With r2SCAN+U+rVV10, we obtain for NH₄FePO₄·H₂O (space group Pc) a field gradient Vzz (P) of 1.93 ×10²¹ V/m² and a field gradient's asymmetry (P) of 0.80.

With r²SCAN, we obtain for RuScB₄ (space group Cmmm) a field gradient Vzz (Sc) of 1.17 ×10²¹ V/m², a field gradient's asymmetry (Sc) of 0.43, a quadrupole coupling size (Sc) of 6.23 MHz, a highest NQR line (Sc) of 1.31 MHz, a field gradient Vzz (Ru) of 2.62 ×10²¹ V/m² and a field gradient's asymmetry (Ru) of 0.26.

With r²SCAN, we obtain for Li₆O₅AsBr (space group F-43m) a field gradient Vzz (Li) of 0.29 ×10²¹ V/m², a field gradient's asymmetry (Li) of 0.93, a quadrupole coupling size (Li) of 0.282 MHz, a highest NQR line (Li) of 0.160 MHz, a field gradient Vzz (As) of 0.00 ×10²¹ V/m² and a field gradient Vzz (Br) of 0.00 ×10²¹ V/m².

Calculations on PbK₂Cl₄F₂ (space group C2/m) with r2SCAN+rVV10 yield a field gradient Vzz (Cl) of 16.9 ×10²¹ V/m², a field gradient's asymmetry (Cl) of 0.04, a quadrupole coupling size (Cl) of 33.3 MHz, a highest NQR line (Cl) of 16.7 MHz, a field gradient Vzz (F) of 12.8 ×10²¹ V/m² and a field gradient's asymmetry (F) of 0.05.

With r²SCAN, we obtain for ThMn12-type ZrFe12 (space group I4/mmm) a field gradient Vzz (Zr) of -2.77 ×10²¹ V/m², a field gradient's asymmetry (Zr) of 0.00, a quadrupole coupling size (Zr) of 11.8 MHz and a highest NQR line (Zr) of 3.53 MHz.

Calculations on Zn₅Pt₂Y (space group Immm) with r²SCAN yield a field gradient Vzz (Y) of 12.8 ×10²¹ V/m² and a field gradient's asymmetry (Y) of 0.06.

With r²SCAN, we obtain for RhTl₂NaF₆ (space group Fm-3m) a field gradient Vzz (Na) of 0.00 ×10²¹ V/m², a field gradient Vzz (Tl) of 0.00 ×10²¹ V/m², a field gradient Vzz (Rh) of 0.00 ×10²¹ V/m², a field gradient Vzz (F) of 13.6 ×10²¹ V/m² and a field gradient's asymmetry (F) of 0.00.

With r²SCAN, we obtain for aluminate sodalite Al₆Cd₄O₁₂S a field gradient Vzz (O) of -4.29 ×10²¹ V/m², a field gradient's asymmetry (O) of 0.40, a quadrupole coupling size (O) of 2.65 MHz, a highest NQR line (O) of 0.774 MHz and a field gradient Vzz (S) of 0.00 ×10²¹ V/m².